antiperovskite MgCo3C; DFT-r2SCAN; interband ε2 (0.5 eV): 22; interband ε2 (0.75 eV): 36; interband ε2 (1 eV): 41; interband ε2 (1.25 eV): 41; interband ε2 (1.5 eV): 29; interband ε2 (2 eV): 20
PtAuSb (#12); DFT-r2SCAN; electrons per atom (filled shells, Pt 5d): 9.1; band centre from the Fermi level (filled shells, Pt 5d): -3.43 eV; electrons per atom (filled shells, Au 5d): 9.7; band centre from the Fermi level (filled shells, Au 5d): -4.31 eV; electrons per atom (filled shells, Sb 5s): 1.8; band centre from the Fermi level (filled shells, Sb 5s): -9.53 eV
Y4O (#221); DFT-r2SCAN; density: 4.93 g/cm³
Na2PdO2 (#71); DFT-r2SCAN; electrons per atom (filled shells, Pd 4d): 8.6; band centre from the valence band top (filled shells, Pd 4d): -2.46 eV; electrons per atom (filled shells, O 2p): 5.1; band centre from the valence band top (filled shells, O 2p): -3.23 eV